Crystal; Space group; Theory; Atomic volume [A^3/atom]
HgGe₂S₄; I4/m, tetragonal; r²SCAN+rVV10; 26.8
MoTe4Br; P-1; r²SCAN+rVV10; 30.5
VO(OH); Pnma, orthorhombic; r²SCAN+U; 8.8
Zr2MnPd; P4/mmm; r2SCAN; 18.6
MgZrIrGa; F4̄3m, cubic; r2SCAN; 17.0
Y₃Sn₂; P4/mbm, tetragonal; r2SCAN; 28.6
Ti₂Pd₅; C2/c, monoclinic; r2SCAN; 15.1
Na₃GaCr₃O₈; R3̄m, rhombohedral; r²SCAN+U; 10.7